| compound | space group | system | functional | remark | result | expt. |
|---|---|---|---|---|---|---|
| HfO2 | - | sheet, +2.4% biaxial strain in its plane | PET-MAD-S 1.6 (machine-learned potential) | - | lowest optical-branch frequency at the BZ center (negative for an imaginary mode) 226.5 cm-1 | - |
| wurtzite aluminum arsenide | P6_3mc, No. 186 | - | GGA-PBEsol | - | lowest optical-branch frequency at the BZ center (negative for an imaginary mode) 67.13 cm-1 | - |
| rhombohedral potassium niobium oxide | - | uniaxial strain ∥ [11-20]: -2.4% | PET-OMAD-S (machine-learned potential) | - | lowest optical-branch frequency at the BZ center (negative for an imaginary mode) -33.84 cm-1 | - |
| AlCu | Pmmn, No. 59 | (010) biaxial strain, ε = +1.2% | GGA-PBE | - | lowest optical-branch frequency at the BZ center (negative for an imaginary mode) 118.6 cm-1 | - |
| HfSiO4 | I-4m2 | - | GGA-PBEsol | - | lowest optical-branch frequency at the BZ center (negative for an imaginary mode) 162.0 cm-1; orientationally averaged electronic relative permittivity εr,∞ 3.891 | HfSiO4 (phase not stated): electronic permittivity 3.8 |
| RbMg2AsSe | I-4m2, No. 119 | (001) biaxial strain, ε = -1% | PET-OMAD-S+D3(BJ) (machine-learned potential) | - | lowest optical-branch frequency at the BZ center (negative for an imaginary mode) 23.76 cm-1 | - |
| platinum diselenide | - | two-dimensional (2D) nanosheet, +0.75% equibiaxial in-plane strain | GFN1-xTB (tight binding) | - | lowest optical-branch frequency at the BZ center (negative for an imaginary mode) 145.5 cm-1 | - |
| epsilon-titanium dihydride | I4/mmm, No. 139 | (001) biaxial strain, ε = +1.6% | r²SCAN | - | lowest optical-branch frequency at the BZ center (negative for an imaginary mode) 1045 cm-1 | - |
| A7 antimony | - | uniaxial strain ∥ [11-20]: +1.5% | GGA-PBE | - | lowest optical-branch frequency at the BZ center (negative for an imaginary mode) 94.15 cm-1 | - |
| Ga2AlInO6 | R3, No. 146 | - | MACE-MPA-0 (machine-learned potential) | - | lowest optical-branch frequency at the BZ center (negative for an imaginary mode) 142.8 cm-1 | - |
| Ti3MoSi4 | Pmmm, No. 47 | - | GGA-PBEsol | - | lowest optical-branch frequency at the BZ center (negative for an imaginary mode) 67.97 cm-1 | - |
| ZrW2 | Fd-3m | -1.2% biaxial strain in the (001) plane | MACE-MPA-0 (machine-learned potential) | - | lowest optical-branch frequency at the BZ center (negative for an imaginary mode) 96.19 cm-1 | - |
| SiGe | Pmma | +3% biaxial strain in the (010) plane | Tersoff (force field) | - | lowest optical-branch frequency at the BZ center (negative for an imaginary mode) 181.6 cm-1 | - |
| MgCuSSe | Pmm2, No. 25 | - | PET-OMat-S (machine-learned potential) | - | lowest optical-branch frequency at the BZ center (negative for an imaginary mode) 75.97 cm-1 | - |
| Co6Cu | P-3m1 | - | PET-OMat-S (machine-learned potential) | - | lowest optical-branch frequency at the BZ center (negative for an imaginary mode) 31.57 cm-1 | - |
| GaAlNP | P3m1, No. 156 | - | PET-OMat-S (machine-learned potential) | - | lowest optical-branch frequency at the BZ center (negative for an imaginary mode) 108.2 cm-1 | - |
| CrOBr | - | sheet, on the lattice of CrOCl | GGA-PBEsol | - | lowest optical-branch frequency at the BZ center (negative for an imaginary mode) 53.51 cm-1 | - |
| MgZnSe2 | P3m1 | - | LDA | doubtful | lowest optical-branch frequency at the BZ center (negative for an imaginary mode) 46.29 cm-1 | - |
| Na3AgS2 | Ibam | +0.5% biaxial strain in the (001) plane | GGA-PBEsol | - | lowest optical-branch frequency at the BZ center (negative for an imaginary mode) 22.59 cm-1; orientationally averaged electronic relative permittivity εr,∞ 4.177; polarization-averaged long-wavelength refractive index 2.044 | - |
| Fe2Pt3Mn3 | P4mm | - | MACE-MPA-0 (machine-learned potential) | - | lowest optical-branch frequency at the BZ center (negative for an imaginary mode) 82.94 cm-1 | - |
| rutile SnO2 | P42/mnm | +3% uniaxial strain along [001], other dimensions held | rigid-ion Morse (force field) | - | lowest optical-branch frequency at the BZ center (negative for an imaginary mode) 166.4 cm-1 | - |
| gallium(III) phosphide | R-3m, No. 166 | ε_biax = +1.5% in the (0001) plane, all other strains zero | GGA-PBEsol | - | lowest optical-branch frequency at the BZ center (negative for an imaginary mode) 68.79 cm-1 | - |
| CsRbO | F-43m | - | GGA-PBE | - | lowest optical-branch frequency at the BZ center (negative for an imaginary mode) 92.98 cm-1 | - |
| ScInN2 | R-3m | +1% biaxial strain in the (10-10) plane | GGA-PBEsol | - | lowest optical-branch frequency at the BZ center (negative for an imaginary mode) 121.1 cm-1 | - |